Simulation summary

* Sc4CSe2S in I-4m2: PBEsol (remark: doubtful: the cell and its end members may not have kept one structure) formation energy referenced to the I4/mmm phases of Sc4CS3 and Sc4CSe3 6.784 meV/atom